First-principles data

* C replacing O, plus added F, near the interface of an amorphous SiO2 layer on amorphous InGaZnO4, at a depth of 1.7 Å in amorphous InGaZnO4 from interface 1: TASK (remark: one site in one model; one charge is only metastable; the glass itself may hold the carrier; the passivant doesn't stay bonded at the defect; includes a wider rearrangement of the stack; an unsure charge correction; the same calculation in HSE06 missed its lab check) thermodynamic charge-state transition energy (+5/+4) measured from the valence band top of amorphous InGaZnO4 3.21 eV